According to DFT (r2SCAN), Ca3PdAu in P21/c has a minimum Pd–Pd interatomic distance of 2.84 angstrom, a minimum Ca–Pd interatomic distance of 2.88 angstrom and a minimum Ca–Au interatomic distance of 2.97 angstrom.
At the r2SCAN+rVV10 level, Cs₅NaBr₆ in C2/m shows a [101̄] hole mass of 5.4 m_0, a m*h,b of 5.7 m_0 and a mh* at 2° from [101] of 5.8 m_0.
At the r2SCAN+rVV10 level, TaSe2 in R-3m shows a mean atoms-in-molecules (AIM) basin volume for Ta of 13.4 Å^3 and a mean atoms-in-molecules (AIM) basin volume for Se of 26.7 Å^3.
At the r2SCAN+U level, LiPuF4 in I41/a shows an absolute local spin moment on Pu including SOC of 4.30 Bohr magnetons.
According to DFT (r2SCAN), Ti₂Zn₃In₃ in Pmmm has an imaginary part of the dielectric constant due to interband transitions at 3 eV of 15 and an imaginary part of the dielectric constant due to interband transitions at 5 eV of 14.
At the hybrid DFT (HSE06) level, K2Fe3(P2O7)2·2H2O in P21/c shows a computed smallest direct band-gap energy Eg,dir of 3.88 eV.
According to r2SCAN+rVV10, Ag₂HfTe₃ in P2₁/m has a number of electrons in occupied 4d states per Ag atom of 9.8, a mean energy of the filled silver 4d states measured from the valence band edge of -5.10 eV, a number of electrons in occupied 5d states per Hf atom of 2.9, a mean energy of the filled hafnium 5d states measured from the valence band edge of -3.12 eV, a number of electrons in occupied 5s states per Te atom of 1.8 and a mean energy of the filled tellurium 5s states measured from the valence band edge of -11.49 eV.
According to DFT (r2SCAN), Sc12ZnAl3 in P4/mmm has a formation energy from the elements of -0.22 eV/atom.
At the hybrid DFT (HSE06) level, NaHgBrF₂ in P2₁/m shows a computed Eg of 3.53 eV.
At the DFT (r2SCAN) level, MgB₂C₂ in Pnnm shows a G of 127 GPa, an elastic modulus of 296 GPa, a Poisson ratio (ν) of 0.16, a crystallographic density Dx of 2.53 g cm⁻³, a bulk modulus B of 123 GPa and a Ranganathan–Ostoja-Starzewski anisotropy index of 3.3.
According to r2SCAN+rVV10, Sr₂EuI₆ in C2/m has an electron effective mass m* of 0.64 m_0.
At the DFT (r2SCAN) level, RhPd₂Pt in P4/mmm shows an optical absorption per unit volume of a small spherical particle in water between 400 and 700 nm of 11 μm²/μm³ and an optical absorption per unit volume of a small spherical particle in water between 700 and 1350 nm of 2.2 μm²/μm³.
At the r2SCAN+U+rVV10 level, Rb2NiBr2Cl4 in I4/mmm shows a mean atoms-in-molecules (AIM) basin volume for Rb of 25.9 Å^3, a mean atoms-in-molecules (AIM) basin volume for Ni of 8.8 Å^3, a mean atoms-in-molecules (AIM) basin volume for Br of 32.6 Å^3 and a mean atoms-in-molecules (AIM) basin volume for Cl of 28.1 Å^3.
At the DFT (r2SCAN) level, Sr₄Ru₆O₁₈Cl in I23 shows a bulk modulus K of 90 GPa.
At the r2SCAN+rVV10 shifted to the HSE06 gap level, Cs3KSe4 in Immm shows a refractive index in the long-wavelength limit of 1.90, a high-frequency relative permittivity of 3.61, a real part of the complex refractive index at 589 nm of 2.00, a long-wavelength birefringence of 0.263, a Δn at 589 nm of 0.339 and a threshold energy for direct absorption of 1 per micrometer of 2.20 eV.
At the r2SCAN+rVV10 level, K₃GeSe₃ in C2/m shows a formation energy from the elements of -1.17 eV/atom.
At the DFT (r2SCAN) level, Ni₃Zn₂Ge in Cmmm shows an ε1 at 633 nm of -3.5 and an absorptive part ε2 of the complex permittivity for 633 nm light of 12.
According to DFT (r2SCAN), YSc3Se4 in Cmmm has an imaginary part of the dielectric constant due to interband transitions at 3 eV of 1.1 and an imaginary part of the dielectric constant due to interband transitions at 5 eV of 7.3.
According to DFT (r2SCAN), CaAu₂Bi in Amm2 has an imaginary part of the dielectric constant due to interband transitions at 0.5 eV of 75, an imaginary part of the dielectric constant due to interband transitions at 0.75 eV of 56, an imaginary part of the dielectric constant due to interband transitions at 1 eV of 31, an imaginary part of the dielectric constant due to interband transitions at 1.25 eV of 20, an imaginary part of the dielectric constant due to interband transitions at 1.5 eV of 18 and an imaginary part of the dielectric constant due to interband transitions at 2 eV of 25.
According to DFT (r2SCAN), Sc₅Ru₄Sn in P4/mmm has a bulk modulus K of 127 GPa.
According to r2SCAN+rVV10, Y2MgSe in R-3m has a mean Bader effective charge QB of Y of 1.33 e, a mean Bader effective charge QB of Mg of -1.03 e and a mean Bader effective charge QB of Se of -1.63 e.
According to DFT (r2SCAN), Sr₂SbO₂Se₂ in C2/m has a minimum Sb–O interatomic distance of 2.06 angstrom, a minimum Sr–O interatomic distance of 2.42 angstrom and a minimum Sb–Se interatomic distance of 2.82 angstrom.
At the DFT (r2SCAN) level, AgPdF₆ in Cc shows a C11 of 58.3 GPa, a C12 of 28.3 GPa, a C13 of 36.7 GPa, a C22 of 59.3 GPa, a C23 of 37.1 GPa and a C33 of 77.8 GPa.
According to DFT (r2SCAN), Ca2Pt4CuSi3 in P-4m2 has an electronic density of states at the Fermi level N(EF) of 0.52 per eV per atom.